formula & symmetry & case & functional & remark & Hf-177 isotropic HFCC [MHz] & ¹⁷⁷Hf anisotropic hyperfine parameter b (A∥ = a + 2b) [MHz] \\
\hline
polar orthorhombic HfO2 & Pca2_1, orthorhombic & oxygen–hafnium divacancy, charge -3, spin 1/2, on the O site with 3 Hf at a mean 2.10 Å, about C1 symmetry, nucleus: Hf with 7 O at 2.04 to 2.27 Å, 3.52 Å from the atom with the most spin & r²SCAN on HSE06 geometries & hardly checked against measurements for such a metal; the electron may be partly the host's own; the orbital term is left out, and may be large; the isotropic part lacks core polarization & 27.2 & 0.67 \\